r2SCAN predicts that the scandium indium sulfide Sc₄InS₂ (Cmcm, No. 63) has an electrons per atom (filled shells, S 3p) of 4.7 and a band centre from the Fermi level (filled shells, S 3p) of -5.44 eV. r2SCAN predicts that the Ba-Ir-In compound BaIr₄In₆ (I4̄2m, No. 121) has an electrons per atom (filled shells, Ba 5p) of 5.9, a band centre from the Fermi level (filled shells, Ba 5p) of -13.30 eV, an electrons per atom (filled shells, Ir 5d) of 8.2, a band centre from the Fermi level (filled shells, Ir 5d) of -2.20 eV, an electrons per atom (filled shells, In 5s) of 1.3 and a band centre from the Fermi level (filled shells, In 5s) of -5.29 eV. r²SCAN+rVV10 predicts that Sn3Sb8 (R-3m) has an electrons per atom (filled shells, Sn 5s) of 1.7, a band centre from the Fermi level (filled shells, Sn 5s) of -6.86 eV, an electrons per atom (filled shells, Sn 5p) of 2.2, a band centre from the Fermi level (filled shells, Sn 5p) of -3.65 eV, an electrons per atom (filled shells, Sb 5s) of 1.7 and a band centre from the Fermi level (filled shells, Sb 5s) of -9.50 eV. r2SCAN predicts that the Ba-Ag-In compound Ba₂Ag₅In₄ (Fmmm, No. 69) has an electrons per atom (filled shells, In 5p) of 2.6 and a band centre from the Fermi level (filled shells, In 5p) of -2.48 eV. r2SCAN predicts that HfTaC2 (P4/mmm) has an electrons per atom (filled shells, Hf 5d) of 2.9, an electrons per atom (filled shells, Ta 5d) of 3.6, an electrons per atom (filled shells, C 2p) of 3.4 and a band centre from the Fermi level (filled shells, C 2p) of -4.20 eV. r²SCAN+U predicts that U₂Cs₂O₅F₂ (C2/m, No. 12) has an electrons per atom (filled shells, Cs 5p) of 5.9, a band centre from the valence band top (filled shells, Cs 5p) of -7.57 eV, an electrons per atom (filled shells, U 6d) of 1.6, a band centre from the valence band top (filled shells, U 6d) of -3.90 eV, an electrons per atom (filled shells, U 5f) of 2.5 and a band centre from the valence band top (filled shells, U 5f) of -1.60 eV. r2SCAN gives LaAl2 (P6/mmm) an electrons per atom (filled shells, La 5d) of 2.1, a band centre from the Fermi level (filled shells, La 5d) of -1.46 eV, an electrons per atom (filled shells, La 4f) of 0.1, a band centre from the Fermi level (filled shells, La 4f) of -1.32 eV, an electrons per atom (filled shells, Al 3p) of 2.3 and a band centre from the Fermi level (filled shells, Al 3p) of -1.98 eV. r²SCAN+rVV10 predicts that the lanthanum rhodium platinum bromide La₄RhPtBr₂ (P2/m, No. 10) has an electrons per atom (filled shells, La 5d) of 2.0, a band centre from the Fermi level (filled shells, La 5d) of -2.45 eV, an electrons per atom (filled shells, La 4f) of 0.2, a band centre from the Fermi level (filled shells, La 4f) of -2.67 eV, an electrons per atom (filled shells, Rh 4d) of 8.3 and a band centre from the Fermi level (filled shells, Rh 4d) of -2.97 eV. r2SCAN predicts that the Hf-Cu-Zn compound Hf₅CuZn₄ (P4/mmm, No. 123) has an electrons per atom (filled shells, Hf 5d) of 3.5, a band centre from the Fermi level (filled shells, Hf 5d) of -2.04 eV, an electrons per atom (filled shells, Cu 3d) of 9.6, a band centre from the Fermi level (filled shells, Cu 3d) of -3.44 eV, an electrons per atom (filled shells, Zn 3d) of 9.9 and a band centre from the Fermi level (filled shells, Zn 3d) of -7.45 eV. r2SCAN predicts that Ba2Am(BO3)2 (C2/m) has an electrons per atom (filled shells, B 2p) of 1.1, a band centre from the Fermi level (filled shells, B 2p) of -7.82 eV, an electrons per atom (filled shells, O 2p) of 5.0 and a band centre from the Fermi level (filled shells, O 2p) of -6.18 eV. r2SCAN gives the Ca-Au-Zn-Sn compound CaAu₄Zn₂Sn (R3̄m, No. 166) an electrons per atom (filled shells, Au 5d) of 9.8, a band centre from the Fermi level (filled shells, Au 5d) of -4.67 eV, an electrons per atom (filled shells, Zn 3d) of 10, a band centre from the Fermi level (filled shells, Zn 3d) of -7.56 eV, an electrons per atom (filled shells, Sn 5s) of 1.8 and a band centre from the Fermi level (filled shells, Sn 5s) of -6.91 eV. r2SCAN predicts that the Rh-Zn-Al compound Rh₃Zn₂Al (Cmmm, No. 65) has an electrons per atom (filled shells, Rh 4d) of 8.6, a band centre from the Fermi level (filled shells, Rh 4d) of -2.26 eV, an electrons per atom (filled shells, Zn 3d) of 10, a band centre from the Fermi level (filled shells, Zn 3d) of -6.84 eV, an electrons per atom (filled shells, Al 3p) of 2.2 and a band centre from the Fermi level (filled shells, Al 3p) of -3.88 eV.